Calculated properties

monoclinic ordered PtGe0.25Si0.75 [P21/m]
functional: GGA-PBEsol
lattice constant a: 8.195 Å
lattice constant b: 3.619 Å
lattice constant c: 8.228 Å
density: 12.78 g/cm³
mean distance to the nearest neighbour: 2.433 Å
β of the conventional cell: 93.40 °